YLuSc2O6 in R3; GGA-PBEsol; bulk modulus K: 137 GPa
InGaSe2 in R3m; PET-OMAD-S+D3(BJ) (machine-learned potential); bulk modulus K: 36 GPa
In2GaAl2P5 in Cm; PET-OMat-S (machine-learned potential); bulk modulus K: 71 GPa
Hf2GeSiO8 in I-4; SevenNet-l3i5 (machine-learned potential); bulk modulus K: 226 GPa
Nb3Mo3Al2 in Pmm2; MACE-MPA-0 (machine-learned potential); bulk modulus K: 176 GPa
Hf2SnSiO8 in I-4m2; GGA-PBE; bulk modulus K: 197 GPa
antifluorite potassium selenide in Fm-3m; SevenNet-l3i5+D3(BJ) (machine-learned potential); bulk modulus K: 18 GPa
ordered Mg0.75Cd0.25O in P3m1; SevenNet-0 (machine-learned potential); bulk modulus K: 103 GPa
ordered SnS0.5Se1.5 in C2/m; PET-MAD-S 1.6+D3(BJ) (machine-learned potential); bulk modulus K: 36 GPa
Ca6Ge2SO in Fm-3m; SevenNet-0 (machine-learned potential); bulk modulus K: 45 GPa
Mg2Zn2SeTe3 in Pm; PET-OMAD-S (machine-learned potential); bulk modulus K: 42 GPa
Fe3PtNi8 in Pmmm; EAM (force field); bulk modulus K: 169 GPa
Si2Ge3C7 in Cm; PET-MAD-S 1.6 (machine-learned potential); bulk modulus K: 126 GPa
SnPbSi4C5Ge in Cm; PET-OMat-S (machine-learned potential); bulk modulus K: 137 GPa
CoNiTiSnO6 in R3; MACE-MPA-0 (machine-learned potential); bulk modulus K: 175 GPa
YTh3 in Pm-3m; r²SCAN; bulk modulus K: 51 GPa